Simulation summary

At the hybrid DFT (HSE06) level, Ca4ZnO5 (C2/m) shows a theoretical bandgap of 5.01 eV.
According to DD-r²SCANH with spin-orbit coupling, GaAl7O12 (R-3) has a theoretical bandgap of 9.35 eV.
According to hybrid DFT (HSE06), spinel ZnSc2O4 has a theoretical bandgap of 4.89 eV.
According to DD-r²SCANH with spin-orbit coupling, Cu2CdO4 (I41/a) has a theoretical bandgap of 1.43 eV.
As measured, Na2Ti3O7 (P21/m) has an optical gap of 3.7 eV (pristine, undoped, UV-vis diffuse reflectance). According to hybrid DFT (HSE06), sodium trititanate (P21/m) has a theoretical bandgap of 4.81 eV.
According to hybrid DFT (HSE06), Ge5Te6 (C2/c) has a theoretical bandgap of 0.35 eV.
At the DFT-PBEsol level, V2WCr (Immm) shows a theoretical bandgap of 0.00 eV.
Measurements on NaTaO3 (Pnma) find a band gap of 4.1 eV (orthorhombic, direct). According to PBE0, orthorhombic NaTaO3 (Pnma) has a theoretical bandgap of 4.93 eV.